DFT results

With CCSD(T)//ωB97X-D3(BJ), we obtain for the Rh⁺ + H⁻ ion-pair channel in gas-phase electron–RhH collisions (remark: not checked against measurements; an atom's spin-orbit lowering may be too small) a 0 K thermochemical threshold energy of 9.60 eV. Calculations on the gas-phase dissociative electron attachment e⁻ + n-C5H12 → CH3CH2CHCH2CH3⁻ + H (parent molecule: pentane) with PBE0-D3(BJ)//ωB97X-D3(BJ) (remark: not checked against measurements) yield a 0 K thermochemical threshold energy of 4.18 eV. With r2SCAN-D4//ωB97X-D3(BJ), we obtain for e + BCl2(OSiH3) → SiH3O + BCl2+ + 2e (dissociative ionization, gas phase) (remark: not checked against measurements) a 0 K thermochemical threshold energy of 13.53 eV. With r2SCAN-D4//ωB97X-D3(BJ), we obtain for the reaction SiHI2(g) + e⁻ → SiI2⁺(g) + H(g) + 2e⁻ (remark: not checked against measurements) a 0 K thermochemical threshold energy of 10.74 eV.